* KNaSbH [P3m1, No. 156]: r²SCAN formation enthalpy -0.4 eV/atom
* H [Pa-3, No. 205], under 4 GPa pressure: PET-OMAD-S+D3(BJ) (machine-learned potential) cell volume per atom 6 A^3/atom
* LaAsO4 [I41/amd, No. 141]: r²SCAN minimum optical phonon frequency ω_min at the Γ point (imaginary modes negative) 88.55 cm⁻¹, average lattice thermal conductivity at 300 K 9.233 W m⁻¹ K⁻¹, κL perpendicular to c at 300 K 8.048 W m⁻¹ K⁻¹, lattice thermal conductivity κL along c at 300 K 11.60 W m⁻¹ K⁻¹, mean κ_lat of the monoisotopic crystal at T = 300 K 9.243 W m⁻¹ K⁻¹
* PbSnSSe [R3m]: HSE06 calculated min. direct gap 0.267 eV
* NaTbO2 [I41/amd], +1% biaxial strain in the (001) plane: PBEsol minimum optical phonon frequency ω_min at the Γ point (imaginary modes negative) 88.40 cm⁻¹
* ordered ZnS0.8Se0.2 [Imm2, No. 44]: Stillinger-Weber (force field) cell volume per atom 21 A^3/atom
* Sr2LaCu [P4mm, No. 99]: mBEEF formation enthalpy 0.0 eV/atom
* WTaAl10 [P312, No. 149]: HSE06 (remark: without LO-TO splitting) highest-frequency Γ mode without LO–TO splitting 404 cm⁻¹
* Mg2SnSiAs4 [I-4]: PET-OMAD-S (machine-learned potential) formation enthalpy -0.3 eV/atom
* ordered Cs0.25Rb0.75PbBr3 [Pm, No. 6]: MACE-MPA-0 (machine-learned potential) cell volume per atom 39 A^3/atom
* montroydite (HgO) [Pnma], -1% biaxial strain in the (001) plane: PBEsol+D3(BJ) (remark: doubtful: it relaxed to a cell whose proportions differ from the given one's by over 8%; without LO-TO splitting) highest-frequency Γ mode without LO–TO splitting 444 cm⁻¹
* Hf3SiO8 [Immm, No. 71]: LDA cell volume per atom 11 A^3/atom
* ordered Ga0.75Al0.25Sb0.5As0.5 [Amm2, No. 38]: mBEEF effective mass of electrons 0.04 m_e
* LaNi2Ga2 [I4/mmm, No. 139]: LDA N(E) within ~0.2 eV of EF 0.854 states/eV per atom
* BeZnTe2 [I-42d, No. 122]: PBEsol εs 10
* ordered YFe2Si1.5Ge0.5 [Amm2, No. 38]: PBEsol N(E) within ~0.4 eV of EF 0.949 states/eV per atom, G_VRH 83.42 GPa, polycrystalline Young's modulus (Hill) 211.4 GPa, Γ-point frequency of the computational cell's topmost phonon branch 432.3 cm⁻¹, formation energy referenced to the I4/mmm phases of YFe2Ge2 and YFe2Si2 -1.082 meV per atom, Poisson's ratio (Voigt–Reuss–Hill average) 0.267